K2Ba3Mg2H12 (R-3m) was studied in a learned potential, harmonic, on a structure that the potential relaxed and DFT didn't, where its lowest Γ-point optical phonon frequency from a machine-learned potential (negative if imaginary) equals 30 1/cm, its ML-potential frequency of the top Gamma-point phonon excluding the LO shift equals 1340 1/cm, its lowest cell-doubling zone-boundary phonon frequency (MLIP, imaginary modes shown as negative) equals 27 1/cm, its imaginary soft-mode frequency from an ML potential (most negative value, 0 if none) equals 0 1/cm, its MLIP maximum phonon frequency equals 1340 1/cm and its average vibrational frequency calculated with a machine-learned force field equals 559 1/cm.
Sr₆Mg₈Hg₆GeAs₁₄ (P3̄, #147) (element: Ge) was studied in a learned potential, harmonic, on a structure that the potential relaxed and DFT didn't, where its lowest Γ-point optical phonon frequency from a machine-learned potential (negative if imaginary) equals -37 1/cm, its ML-potential frequency of the top Gamma-point phonon excluding the LO shift equals 295 1/cm, its lowest cell-doubling zone-boundary phonon frequency (MLIP, imaginary modes shown as negative) equals -50 1/cm, its imaginary soft-mode frequency from an ML potential (most negative value, 0 if none) equals -50 1/cm and its MLIP maximum phonon frequency equals 307 1/cm.
V₂W (Fmmm, #69) was studied in a learned potential, harmonic, on a structure that the potential relaxed and DFT didn't, where its lowest Γ-point optical phonon frequency from a machine-learned potential (negative if imaginary) equals 148 1/cm, its ML-potential frequency of the top Gamma-point phonon excluding the LO shift equals 266 1/cm, its lowest cell-doubling zone-boundary phonon frequency (MLIP, imaginary modes shown as negative) equals 56 1/cm, its imaginary soft-mode frequency from an ML potential (most negative value, 0 if none) equals 0 1/cm, its MLIP maximum phonon frequency equals 299 1/cm and its average vibrational frequency calculated with a machine-learned force field equals 198 1/cm.
GdSn₂V₈SbO₂₈ (P1̄, #2) was studied in a learned potential, harmonic, on a structure that the potential relaxed and DFT didn't, where its lowest Γ-point optical phonon frequency from a machine-learned potential (negative if imaginary) equals -23 1/cm, its ML-potential frequency of the top Gamma-point phonon excluding the LO shift equals 1073 1/cm, its lowest cell-doubling zone-boundary phonon frequency (MLIP, imaginary modes shown as negative) equals -57 1/cm, its imaginary soft-mode frequency from an ML potential (most negative value, 0 if none) equals -57 1/cm and its MLIP maximum phonon frequency equals 1076 1/cm.
Within a learned potential, harmonic, on a structure that the potential relaxed and DFT didn't, cubic pyrochlore scandium pyrogermanate is found to have a lowest Γ-point optical phonon frequency from a machine-learned potential (negative if imaginary) of 76 1/cm, a ML-potential frequency of the top Gamma-point phonon excluding the LO shift of 867 1/cm, a lowest cell-doubling zone-boundary phonon frequency (MLIP, imaginary modes shown as negative) of 76 1/cm, an imaginary soft-mode frequency from an ML potential (most negative value, 0 if none) of 0 1/cm, a MLIP maximum phonon frequency of 898 1/cm and an average vibrational frequency calculated with a machine-learned force field of 423 1/cm.